Q: What does DFT (r2SCAN) give for La3 O6 Sc1 (Cmc2₁) (at 300 K)?
A: The median MFP of heat-carrying phonons is 37 nm, the thermal-conductivity-weighted median phonon group velocity is 2.6 km s⁻¹ and the median lifetime of the phonons responsible for heat conduction is 11 ps.

Q: What does hybrid DFT (HSE06) give for CB electrons in Tb₂Ti₂O₇ (terbium titanate) (Fd3̄m)?
A: The max. power factor/τ (Seebeck magnitude ≥ 100 μV/K, T = 300 K) is 7.4 ×10¹⁰ W/(m K² s).